Calculated properties

At the r2SCAN meta-GGA level, Sc2MgTiB4N2 (space group R-3m) shows a mass density of 3.87 g/cc, an energy above the convex hull of competing phases of 86 meV atom⁻¹, an energy of cohesion of 6.07 eV/atom and a DOS(EF) of 0.19 per eV per atom.